DFT results

## EuZn in Pm-3m
r2SCAN meta-GGA results
unscreened plasma energy of free electrons: 3.85 eV
plasmonic quality −ε1/ε2 at 633 nm: 0.30
sunlight absorbed by an opaque piece: 42 %
daylight through a 10 nm film: 37 %
mean interband ε2 from 800 to 2500 nm: 34

## Sn3AuSe2 in I4/mmm
r2SCAN+rVV10 results
unscreened plasma energy of free electrons: 5.71 eV
least unscreened plasma energy over polarisations: 5.56 eV
lowest plasmon: 15.52 eV
plasmonic quality −ε1/ε2 at 633 nm: 0.26
sunlight absorbed by an opaque piece: 36 %
daylight through a 10 nm film: 19 %

## MoSc4Si3 in I4/mcm
r2SCAN meta-GGA results
unscreened plasma energy of free electrons: 2.44 eV
least unscreened plasma energy over polarisations: 2.28 eV
lowest plasmon: 16.85 eV
sunlight absorbed by an opaque piece: 49 %
daylight through a 10 nm film: 28 %
width of hyperbolic range: 0.00 eV

## NiVTe in P-3m1
r2SCAN+rVV10 results
unscreened plasma energy of free electrons: 1.52 eV
least unscreened plasma energy over polarisations: 0.77 eV
lowest plasmon: 17.88 eV
sunlight absorbed by an opaque piece: 54 %
daylight through a 10 nm film: 23 %
width of hyperbolic range: 0.00 eV

## Al4Pd2HfSc in Amm2
r2SCAN meta-GGA results
unscreened plasma energy of free electrons: 3.54 eV
least unscreened plasma energy over polarisations: 1.73 eV
lowest plasmon: 15.90 eV
plasmonic quality −ε1/ε2 at 633 nm: 0.07
sunlight absorbed by an opaque piece: 44 %
daylight through a 10 nm film: 24 %

## La6ZnAl5 in Cmmm
r2SCAN meta-GGA results
unscreened plasma energy of free electrons: 2.91 eV
least unscreened plasma energy over polarisations: 2.80 eV
lowest plasmon: 11.93 eV
plasmonic quality −ε1/ε2 at 633 nm: 0.08
sunlight absorbed by an opaque piece: 39 %
daylight through a 10 nm film: 17 %

## CuPt2Mg8 in Immm
r2SCAN meta-GGA results
unscreened plasma energy of free electrons: 5.63 eV
least unscreened plasma energy over polarisations: 4.63 eV
lowest plasmon: 12.40 eV
plasmonic quality −ε1/ε2 at 633 nm: 0.89
sunlight absorbed by an opaque piece: 26 %
daylight through a 10 nm film: 28 %

## InPt5Mg2 in Pbam
r2SCAN meta-GGA results
unscreened plasma energy of free electrons: 3.84 eV
least unscreened plasma energy over polarisations: 3.77 eV
plasmonic quality −ε1/ε2 at 633 nm: 0.37
sunlight absorbed by an opaque piece: 36 %
daylight through a 10 nm film: 17 %
width of hyperbolic range: 0.00 eV

## Sr2AgZn in Amm2
r2SCAN meta-GGA results
unscreened plasma energy of free electrons: 3.93 eV
least unscreened plasma energy over polarisations: 3.14 eV
lowest plasmon: 4.27 eV
width of clear window above plasmon: 0.00 eV
plasmonic quality −ε1/ε2 at 633 nm: 1.0
sunlight absorbed by an opaque piece: 29 %

## Zn16RuY2 in R3m
r2SCAN meta-GGA results
unscreened plasma energy of free electrons: 3.13 eV
least unscreened plasma energy over polarisations: 2.92 eV
lowest plasmon: 13.53 eV
plasmonic quality −ε1/ε2 at 633 nm: 0.32
sunlight absorbed by an opaque piece: 35 %
daylight through a 10 nm film: 21 %

## GaBaGe in P63/mmc
r2SCAN meta-GGA results
unscreened plasma energy of free electrons: 3.28 eV
least unscreened plasma energy over polarisations: 2.63 eV
lowest plasmon: 11.32 eV
sunlight absorbed by an opaque piece: 58 %
daylight through a 10 nm film: 29 %
width of hyperbolic range: 0.00 eV

## NiCu4Zn5 in P4/mmm
r2SCAN meta-GGA results
unscreened plasma energy of free electrons: 8.17 eV
least unscreened plasma energy over polarisations: 7.76 eV
lowest plasmon: 13.52 eV
plasmonic quality −ε1/ε2 at 633 nm: 2.5
sunlight absorbed by an opaque piece: 21 %
daylight through a 10 nm film: 51 %

## MgSrSi2 in Pnma
r2SCAN meta-GGA results
unscreened plasma energy of free electrons: 2.30 eV
least unscreened plasma energy over polarisations: 1.80 eV
lowest plasmon: 13.32 eV
sunlight absorbed by an opaque piece: 56 %
daylight through a 10 nm film: 30 %
width of hyperbolic range: 0.00 eV

## Zn2Cu6Ca3 in Im-3m
r2SCAN meta-GGA results
unscreened plasma energy of free electrons: 4.34 eV
lowest plasmon: 11.61 eV
plasmonic quality −ε1/ε2 at 633 nm: 1.1
sunlight absorbed by an opaque piece: 29 %
daylight through a 10 nm film: 42 %
mean interband ε2 from 800 to 2500 nm: 34

## ZrCu2Zn10 in Fmmm
r2SCAN meta-GGA results
unscreened plasma energy of free electrons: 5.16 eV
least unscreened plasma energy over polarisations: 4.55 eV
lowest plasmon: 13.10 eV
plasmonic quality −ε1/ε2 at 633 nm: 0.20
sunlight absorbed by an opaque piece: 36 %
daylight through a 10 nm film: 25 %

## Ti3NbSn2C2 in P3m1
r2SCAN meta-GGA results
unscreened plasma energy of free electrons: 4.38 eV
least unscreened plasma energy over polarisations: 2.73 eV
lowest plasmon: 16.54 eV
sunlight absorbed by an opaque piece: 46 %
daylight through a 10 nm film: 26 %
width of hyperbolic range: 0.00 eV

## V2Ta2TiB6 in Cmmm
r2SCAN meta-GGA results
unscreened plasma energy of free electrons: 3.85 eV
least unscreened plasma energy over polarisations: 3.60 eV
lowest plasmon: 23.27 eV
sunlight absorbed by an opaque piece: 43 %
daylight through a 10 nm film: 25 %
width of hyperbolic range: 0.00 eV

## LaPt4Bi12 in Im-3
r2SCAN+rVV10 results
unscreened plasma energy of free electrons: 3.30 eV
lowest plasmon: 13.45 eV
plasmonic quality −ε1/ε2 at 633 nm: 0.26
sunlight absorbed by an opaque piece: 35 %
daylight through a 10 nm film: 20 %
mean interband ε2 from 800 to 2500 nm: 50

## Au3HfTe4 in P-43m
r2SCAN+rVV10 results
unscreened plasma energy of free electrons: 2.80 eV
lowest plasmon: 13.65 eV
sunlight absorbed by an opaque piece: 67 %
daylight through a 10 nm film: 44 %
mean interband ε2 from 800 to 2500 nm: 5.2

## W4BaO12 in Im-3m
r2SCAN+U results
unscreened plasma energy of free electrons: 4.15 eV
lowest plasmon: 1.95 eV
width of clear window above plasmon: 1.46 eV
sunlight absorbed by an opaque piece: 45 %
daylight through a 10 nm film: 98 %
mean interband ε2 from 800 to 2500 nm: 2.2

## Cr2Ta in P63/mmc
r2SCAN meta-GGA results
unscreened plasma energy of free electrons: 3.22 eV
least unscreened plasma energy over polarisations: 3.09 eV
sunlight absorbed by an opaque piece: 39 %
daylight through a 10 nm film: 10 %
mean interband ε2 from 800 to 2500 nm: 46

## Zn3SrBa2 in P4/mmm
r2SCAN meta-GGA results
unscreened plasma energy of free electrons: 4.49 eV
least unscreened plasma energy over polarisations: 4.07 eV
lowest plasmon: 8.71 eV
plasmonic quality −ε1/ε2 at 633 nm: 0.50
sunlight absorbed by an opaque piece: 34 %
daylight through a 10 nm film: 37 %

## SnPd4MgSc2 in R-3m
r2SCAN meta-GGA results
unscreened plasma energy of free electrons: 4.35 eV
least unscreened plasma energy over polarisations: 3.73 eV
lowest plasmon: 12.00 eV
plasmonic quality −ε1/ε2 at 633 nm: 0.52
sunlight absorbed by an opaque piece: 40 %
daylight through a 10 nm film: 50 %

## Pd4Sr2P3 in I-4m2
r2SCAN meta-GGA results
unscreened plasma energy of free electrons: 3.33 eV
least unscreened plasma energy over polarisations: 1.96 eV
lowest plasmon: 14.20 eV
plasmonic quality −ε1/ε2 at 633 nm: 0.12
sunlight absorbed by an opaque piece: 50 %
daylight through a 10 nm film: 39 %

## Hf2Mg2Sc3 in Cmmm
r2SCAN meta-GGA results
unscreened plasma energy of free electrons: 2.48 eV
least unscreened plasma energy over polarisations: 1.82 eV
lowest plasmon: 13.60 eV
plasmonic quality −ε1/ε2 at 633 nm: 0.11
sunlight absorbed by an opaque piece: 42 %
daylight through a 10 nm film: 23 %

## Au4PdBa2Ge3 in P-4m2
r2SCAN meta-GGA results
unscreened plasma energy of free electrons: 3.94 eV
least unscreened plasma energy over polarisations: 2.34 eV
lowest plasmon: 11.58 eV
sunlight absorbed by an opaque piece: 43 %
daylight through a 10 nm film: 24 %
width of hyperbolic range: 0.00 eV

## Zn5PdLa6 in Cmmm
r2SCAN meta-GGA results
unscreened plasma energy of free electrons: 2.99 eV
least unscreened plasma energy over polarisations: 2.91 eV
lowest plasmon: 11.64 eV
plasmonic quality −ε1/ε2 at 633 nm: 0.19
sunlight absorbed by an opaque piece: 38 %
daylight through a 10 nm film: 23 %

## TaW3Mo4 in Pmmm
r2SCAN meta-GGA results
unscreened plasma energy of free electrons: 7.16 eV
lowest plasmon: 12.29 eV
plasmonic quality −ε1/ε2 at 633 nm: 0.06
sunlight absorbed by an opaque piece: 36 %
daylight through a 10 nm film: 19 %
width of hyperbolic range: 0.00 eV

## Ti3P in I-4
r2SCAN meta-GGA results
unscreened plasma energy of free electrons: 1.43 eV
least unscreened plasma energy over polarisations: 1.29 eV
lowest plasmon: 19.06 eV
plasmonic quality −ε1/ε2 at 633 nm: 0.04
sunlight absorbed by an opaque piece: 42 %
daylight through a 10 nm film: 23 %

## CuZr3 in Cmcm
r2SCAN meta-GGA results
unscreened plasma energy of free electrons: 2.65 eV
least unscreened plasma energy over polarisations: 2.36 eV
lowest plasmon: 15.37 eV
plasmonic quality −ε1/ε2 at 633 nm: 0.18
sunlight absorbed by an opaque piece: 37 %
daylight through a 10 nm film: 19 %

## Al4IrSrSi2 in P4/mmm
r2SCAN meta-GGA results
unscreened plasma energy of free electrons: 3.45 eV
least unscreened plasma energy over polarisations: 2.94 eV
lowest plasmon: 15.93 eV
sunlight absorbed by an opaque piece: 49 %
daylight through a 10 nm film: 23 %
width of hyperbolic range: 0.00 eV

## AlAu2La in R-3m
r2SCAN meta-GGA results
unscreened plasma energy of free electrons: 5.30 eV
least unscreened plasma energy over polarisations: 3.47 eV
lowest plasmon: 12.38 eV
plasmonic quality −ε1/ε2 at 633 nm: 0.46
sunlight absorbed by an opaque piece: 36 %
daylight through a 10 nm film: 42 %